Computed values

Formula; Space group; Case; Functional; Remark; Result
InGaZnO4 (amorphous, low density, 4.75 g/cm³); -; "In atom (with a share of the trapped electrons; neighbours O at 2.15 and 2.28 Å; nearest metal In at 3.42 Å; 3.87 Å from the defect) at an O vacancy holding one H (charge -1; as H on metal; the missing O was bonded to 1 Ga and 2 Zn; nearest metals Ga at 1.8 Å, Zn at 2.3 Å, Zn at 2.7 Å, In at 3.1 Å and Ga at 3.8 Å)"; r2SCAN meta-GGA; "not checked against measurements; a learned potential made the glass; metals trap two of the electrons, and in HSE06 such forms are almost never as stable as charge +1; without the cell's charged background, about 0.2 eV higher per unit of positive charge; with the core hole its sign may differ"; "initial-state In 1s binding energy relative to the average for indium in the defect-free film -0.15 eV; ΔE_B(In 1s, initial state) with respect to the same site in the defect-free cell -0.56 eV"
SiBrCl2_ads → SiCl2_ads + Br_ads on silicon-terminated Mo3Si(110); -; -; rev-vdW-DF2; this method missed its lab check; reaction barrier measured from the adsorbed reactant 0.19 eV
MoI adsorbed on the Mo(110) surface precovered with 6.2 × 10^14 O atoms/cm²; -; simulation cell of 1.12 nm² in the surface plane; RPBE//rev-vdW-DF2; the same calculation in rev-vdW-DF2 missed its lab check on clean surfaces; E_form (ref. Mo(s), HI(g), H2(g)) 0.40 eV
Sn-substituted rutile TiO2 (1 Sn_Ti per 8-f.u. cell); -; (110) epi layer, fully strained to MoO2, sp. gr. Cm, ideal rutile cell setting, a ≤ b; DFT-LDA; "not checked against measurements; the cell is polar, so this may be a frozen ferroelectric's response; undoped rutile TiO2 comes out much too soft; includes local shifts around the defects"; ionic polarisation (point-charge model, formal valences) 6.4 μC/cm²
Y-substituted Al0.75Sc0.25N in the layered hexagonal phase, kept flat, with Y at 8.33% cation-site occupancy; -; in-plane cell vectors of the wurtzite phase's (0001) plane scaled by +2% biaxial strain, one special quasi-random Al32Sc12Y4N48 cell; HSE06 on r²SCAN+rVV10 geometries; not checked against measurements; film energy relative to the wurtzite-type film 156.8 meV per formula unit
α-cristobalite SiO2 (101) with silanol number α_OH = 4.9 nm⁻² (single silanols); -; "O atom (in C10H18HfNO; bonded to C and Hf; accepting an H bond from O) of the adsorbed product of the step O-Hf(C5H5)(NMe2)2* + iPrOH → O-Hf(C5H5)(NMe2)(OiPr)* + HNMe2 (earlier: HfCp(NMe2)3 binds at O-H and loses NMe2 as HNMe2), at a coverage of 0.61/nm²"; r²SCAN ΔSCF on r²SCAN+rVV10 geometries; "not checked against measurements; the product may have lower forms"; "core-level O 1s binding-energy shift (relative to O bonded to H and C in gaseous iPrOH) -1.62 eV; initial-state part of the O 1s shift (relative to O bonded to H and C in gaseous iPrOH) 0.58 eV; final-state (screening) part of the O 1s shift (relative to O bonded to H and C in gaseous iPrOH) -2.20 eV"
cubic BAs; F-43m; N migration by the interstitial mechanism, path: the lowest for long-range travel, charge -1; r2SCAN meta-GGA; "a rival form or path lies close; not checked against measurements"; "ΔV_m (> 0 if the migration barrier rises under compression) 1.0 Å^3; dE_m/dε for in-plane biaxial strain, (001) plane (ε > 0 in tension, min. over orientations) -28 meV/%; dE_m/dε for in-plane biaxial strain, (001) plane (ε > 0 in tension, max. over orientations) -5 meV/%; min. dE_m/dε over orientations (uniaxial stress ∥ [110], tensile ε > 0) -123 meV/%; highest change in migration barrier per unit tensile strain over all orientations, uniaxial stress along [110] 95 meV/%"
Si(001)-(2×1) surface terminated with hydrogen except at the reaction site; -; band of the symmetric Ge-H stretch of GeH3 bonded to Ge (one mode per cell) at the reacting site after the step GeH4(g) → GeH3* + H* (at the two atoms of one dimer (bare Ge and bare Ge)), lateral cell size 2.4 nm²; DFT (PBEsol); the product may have lower forms; harmonic wavenumber 2060 cm^-1
Sc(CH3NCH2)(N(CH3)2) adsorbed on Al/Sc-terminated Al3Sc(111); -; -; rev-vdW-DF2; -; "Bader charge on the adsorbate (net) -0.53 e; ΔΦ upon adsorption (1 adsorbate per 1.16 nm²) -1.18 eV; top harmonic vibrational frequency of the adsorbed species 3001 cm^-1"
clean (100)-oriented TiN surface; -; "HfCl4 adsorbed on a full inhibitor layer of bis(dimethylamino)dimethylsilane (bound by SiMe2(NMe2)2 → SiC4H12N* + C2H6N*; 1.1 per nm²), lateral cell area: 1.78 nm²"; r²SCAN+rVV10; its electronic state is in doubt; "d(Cl_ads–Ti_surf), shortest 2.53 Å; d(Hf_ads–N_surf), shortest 2.20 Å; shortest Hf–N distance between the molecule and an inhibitor (Hf in the molecule, N in the inhibitor) 2.17 Å; height of the precursor Hf atom above the topmost heavy atom of the undisturbed layer -0.6 Å; net Bader charge on the adsorbed molecule -0.43 e"
decomposition of adsorbed MoCl5 to adsorbed MoCl4 and adsorbed Cl on silicon-terminated tetragonal MoSi2(112) with 16.9 extra silicon atoms preadsorbed per square nanometer; -; simulation cell of 1.24 nm² in the surface plane; harmonic transition-state theory on RPBE//rev-vdW-DF2; "the surface itself rearranges; the layer rearranges into a lower form than its reference; the layer has a lower arrangement that the search missed; counts from the reactant's rearranged layer; the top may be too high, as its layer is in a higher form than the reactant's; may be too fast, as any rise to the separated fragments isn't counted"; "decadic logarithm of the forward rate coefficient in s⁻¹ at 200 °C 5.1; decadic logarithm of the forward rate coefficient in s⁻¹ at 300 °C 6.5; decadic logarithm of the forward rate coefficient in s⁻¹ at 400 °C 7.4"
HCOO/Co(0001) adsorption system; -; -; RPBE//rev-vdW-DF2; the same calculation in rev-vdW-DF2 missed its lab check; formation energy relative to H2O(g), CH4(g) and H2(g) 1.88 eV